Calculated properties

r2SCAN ΔSCF on r2SCAN+rVV10 geometries gives a C atom (bonded to 3 H and N; one of 4 alike) of intact adsorbed SiMe2(NMe2)2 on clean Cu(100) surface (coverage 0.99 per nm²) (remark: not checked against measurements; the hole is probably overscreened in this small cell) a vacuum-referenced C 1s binding-energy shift (work function of the adsorbate-free surface added) vs. gas-phase SiMe2(NMe2)2 (C bonded to 3 H and N) of -0.40 eV and a final-state (screening) part of the C 1s shift (relative to C bonded to 3 H and N in gaseous SiMe2(NMe2)2, after adding the adsorbate-free surface's work function) of -2.23 eV.

DD-RSH-CAM predicts that Pt on Ga's site in luzonite Ga3AlAs4 [P-43m] (an ordered alloy) has a nearest-neighbour distance d_NN of Pt (neighbour: As), charge +1 of 2.40 angstrom, a Pt off-site displacement, q = +1 of 0.24 angstrom, a nearest-neighbour distance d_NN of Pt (neighbour: As), charge 0 of 2.40 angstrom, a Pt off-site displacement, q = 0 of 0.22 angstrom, a nearest-neighbour distance d_NN of Pt (neighbour: As), charge -1 of 2.42 angstrom and a Pt off-site displacement, q = -1 of 0.20 angstrom.

rev-vdW-DF2 gives the band of the O-H stretch of hydrogen-bonded OH bonded to Si (the lower in wavenumber of 2 such; one mode per cell) at the reacting site after the step O-H* + Hf(OiPr)4 → O-Hf(OiPr)3* + iPrOH on hydroxylated α-cristobalite SiO2(101) (single silanols, 4.9 OH/nm²) (1.6 nm² cell) (remark: such values missed their lab check in r2SCAN+rVV10; the product may have lower forms) an ω_harm of 3097 cm⁻¹.

transition-state theory with Eckart tunneling on ωB97M-V//ωB97X-D3(BJ) gives the gas-phase abstraction TiCpCl3 + GeH3 → TiCpCl2 + GeH3Cl (remark: not checked against measurements) a log10(k_∞/k_coll) at 100 °C of -6.0, a log10(k_∞/k_coll) at 200 °C of -5.8, a log10(k_∞/k_coll) at 300 °C of -5.6 and a log10(k_∞/k_coll) at 400 °C of -5.5.